First-principles data

[PBEsol interface line-up with HSE06 oxide band edges] TiC on 1.9 nm HfO2 and 0.7 nm SiO2, oxygen plane with 3 N, contact plane with 4 Al: gate effective work function = 4.23 eV